crystal & space group & method & result \\
\hline
Sr$_3$Pd$_2$Sb$_4$ & C2/m & r2SCAN+rVV10 & interband contribution to ε$_2$ at 3 eV 9.8; interband contribution to ε$_2$ at 5 eV 7.7 \\
Pt$_2$Bi & C2/m & r2SCAN & interband contribution to ε$_2$ at 0.5 eV 82; interband contribution to ε$_2$ at 0.75 eV 49; interband contribution to ε$_2$ at 1 eV 38; interband contribution to ε$_2$ at 1.25 eV 32; interband contribution to ε$_2$ at 1.5 eV 30; interband contribution to ε$_2$ at 2 eV 23 \\